According to r²SCAN, YRh<sub>3</sub>B<sub>2</sub> (space group P6/mmm) has a net spin moment of 0.0 μB/atom. At the r²SCAN level, Hf<sub>3</sub>InC (space group Pm-3m) shows a net spin moment of 0.0 μB/atom. At the r²SCAN+rVV10 level, Ca8Y (space group I4/mmm) shows a net spin moment of 0.0 μB/atom. According to r²SCAN+rVV10, YZnSn<sub>2</sub> (space group P4/nmm) has a net spin moment of 0.0 μB/atom. According to r²SCAN, Sr<sub>3</sub>NiPtO<sub>6</sub> (space group R-3c) has a net spin moment of 0.0 μB/atom. At the r²SCAN+rVV10 level, LuAl<sub>3</sub>C<sub>3</sub> (space group P6<sub>3</sub>/mmc) shows a net spin moment of 0.0 μB/atom. At the r²SCAN+U level, LaFe(BO3)2 (space group R-3) shows a net spin moment of 0.0 μB/atom. At the HSEsol level, Y<sub>3</sub>GaO<sub>6</sub> (space group Cmc2<sub>1</sub>) shows a net spin moment of 0.0 μB/atom. According to r²SCANh, Ba<sub>5</sub>Ga<sub>6</sub>O<sub>14</sub> (space group Cmc2<sub>1</sub>) has a net spin moment of 0.0 μB/atom. At the HSEsol level, Sr<sub>24</sub>Hf<sub>3</sub>TcO<sub>32</sub> (space group Pm-3m) (remark: the magnetic order is undecided) shows a net spin moment of 0.1 μB/atom. At the LDA level, YTa3N6 (space group P21/m) shows a net spin moment of 0.0 μB/atom. According to r²SCAN+rVV10, TaWS<sub>4</sub> (space group Pm) has a net spin moment of 0.0 μB/atom. According to r²SCAN+rVV10, Cu2HgGeTe2S2 (space group C2) has a net spin moment of 0.0 μB/atom. According to r²SCAN, Sc3AuN (space group Pm-3m) (remark: the magnetic order is undecided) has a net spin moment of 0.1 μB/atom. At the r²SCAN+rVV10 level, ordered In<sub>0.5</sub>Ga<sub>0.5</sub>Bi (space group P4/nmm) shows a net spin moment of 0.0 μB/atom. According to r²SCAN+rVV10, La<sub>5</sub>Te<sub>4</sub>I (space group R-3m) has a net spin moment of 0.0 μB/atom.